{"compound": "BaZrPbO5", "space_group": "C2/c, no. 15", "system": "-1% isotropic strain within the (100) plane", "method": "DFT (PBEsol)", "calculated band gap [eV]": 1.17}
{"compound": "C22H14N2", "space_group": "P21/c", "method": "PET-MAD-S 1.6+D3(BJ) (machine-learned potential)", "remark": "without LO-TO splitting", "highest-frequency Γ mode without LO–TO splitting [cm^-1]": 3569}
{"compound": "Ba2ZnP2", "space_group": "Cmc21", "method": "PET-OMAD-S (machine-learned potential)", "volume [Å3/atom]": 28.9}
{"compound": "HfZrTi2Pd4Cu4Ga4", "space_group": "I-42m, no. 121", "system": "under 7.5 GPa", "method": "DFT (PBEsol)", "volume [Å3/atom]": 14.0}